| compound | symmetry | case | method | result |
|---|---|---|---|---|
| α-molybdic anhydride | Pnma | - | r2SCAN+rVV10 | longest distance from O to its first shell of neighbours 1.942 Å |
| B-ditantalum pentoxide | - | under biaxial strain of +1.5% in the (001) plane | DFT-HSE06 | longest distance from O to its first shell of neighbours 2.163 Å; strain normal to the (001) plane -1.149 % |
| monoclinic Ca2WSeO8 | P2/c | uniaxial strain ε = +2.25% along [100] | DFT-HSE06 | longest distance from O to its first shell of neighbours 1.788 Å; mean transverse strain -0.695 % |
| triclinic C4H5NO4Se | P-1 | uniaxial strain ε = +1.6% along [010] | rVV10 | longest distance from O to its first shell of neighbours 1.635 Å |
| C11H13ClN2O | P-1 | +1.5% uniaxial strain along [100] | HSE06+D3 | longest distance from O to its first shell of neighbours 1.004 Å |
| BaIrO2 | Cmcm | -1% biaxial strain in the (010) plane | DFT-r2SCAN | longest distance from O to its first shell of neighbours 2.027 Å; strain normal to the (010) plane 0.709 % |
| hanawaltite (Hg7O3Cl2) | - | under biaxial strain of -2% in the (001) plane | DFT-HSE06 | longest distance from O to its first shell of neighbours 2.368 Å; strain normal to the (001) plane 3.445 % |
| orthorhombic lithium trisilicate (Li2Si3O7) | Pbcm | uniaxial strain ε = -0.8% along [100] | DFT-HSE06 | longest distance from O to its first shell of neighbours 1.657 Å; mean transverse strain 0.202 % |
| Ta2MoO8 | Cmm2 | - | DFT-r2SCAN | longest distance from O to its first shell of neighbours 2.210 Å |
| triclinic C4H8N10O8 | P-1 | P = 4.5 GPa | r2SCAN+D3(BJ) | longest distance from O to its first shell of neighbours 1.345 Å; change in volume -13.58 % |
| sanmartinite (zinc tungsten oxide) | - | uniaxial strain ε = +1% along [001] | DFT-HSE06 | longest distance from O to its first shell of neighbours 2.128 Å; mean transverse strain -0.355 % |
| monoclinic germanium(IV) oxide (GeO2) | C2/m | uniaxial strain ε = +0.5% along [001] | DFT-HSE06 | longest distance from O to its first shell of neighbours 1.746 Å; mean transverse strain -0.167 % |
| Bi2WO6 | Aea2 | -2% biaxial strain in the (100) plane | DFT-HSE06 | longest distance from O to its first shell of neighbours 2.771 Å; strain normal to the (100) plane 0.921 % |
| orthorhombic mercury monoxide | - | - | r2SCAN+D3(BJ) | longest distance from O to its first shell of neighbours 2.063 Å |
| orthorhombic PdO2F | C2221 | under biaxial strain of +3% in the (010) plane | DFT-r2SCAN | longest distance from O to its first shell of neighbours 1.310 Å; strain normal to the (010) plane -1.082 % |
| monoclinic Te2SeSO8 | Cm | uniaxial strain ε = -0.5% along [010] | DFT-r2SCAN | longest distance from O to its first shell of neighbours 2.054 Å; mean transverse strain 0.109 % |
| monoclinic ordered LaTa0.5Nb0.5O4 | C2 | under biaxial strain of -0.75% in the (100) plane | DFT-PBEsol | longest distance from O to its first shell of neighbours 1.937 Å; strain normal to the (100) plane 0.650 % |
| γ-selenious anhydride | - | - | r2SCAN+D3(BJ) | longest distance from O to its first shell of neighbours 1.813 Å |
| triclinic Sc2Si4O11 | P-1 | P = 3 GPa | r2SCAN+D3(BJ) | longest distance from O to its first shell of neighbours 1.811 Å; change in volume -4.507 % |
| orthorhombic Sc2VAsO8 | Amm2 | - | DFT-HSE06 | longest distance from O to its first shell of neighbours 1.761 Å |
| monoclinic iron(II) diphosphate (Fe2P2O7) | C2/m | uniaxial strain ε = +0.5% along [010] | DFT-HSE06 | longest distance from O to its first shell of neighbours 1.557 Å; mean transverse strain -0.111 % |
| triclinic Na8Mo2N4SO3 | P1 | P = 5 GPa | DFT-r2SCAN | longest distance from O to its first shell of neighbours 1.886 Å; change in volume -8.900 % |
| monoclinic CsNa2TaSe3O | Cm | P = 1 GPa | DFT-HSE06 | longest distance from O to its first shell of neighbours 1.783 Å; change in volume -5.961 % |
| monoclinic Mg4La4N4SO3 | Cm | under biaxial strain of +1.5% in the (001) plane | DFT-HSE06 | longest distance from O to its first shell of neighbours 2.371 Å; strain normal to the (001) plane -2.067 % |